DFT results

r2SCAN-D4/SMD//B3LYP-D4 with no outer waters run on aqueous conversion of [MoO2(HPO4)(OH)(H2O)2]⁻ (distorted octahedral, singlet, ligand bound by 1 phosphoryl O, protonated at phosphoryl O) to [MoO2(HPO4)(OH)]⁻ (trigonal bipyramidal, singlet, ligand bound by 2 phosphoryl O, protonated at phosphoryl O), balanced by liquid water; ligand, in any protonation state: phosphate (remark: not checked against measurements) finished: standard Gibbs energy change at 25 °C = -7.4 kJ/mol
RPBE//rev-vdW-DF2 run on SiBr4 adsorbed on Si-terminated hexagonal MoSi2(10-11) (remark: the same calculation in rev-vdW-DF2 missed its lab check) finished: adsorption energy (negative if bound) = 0.27 eV, formation energy (against HBr(g), SiH4(g) and H2(g)) = -2.36 eV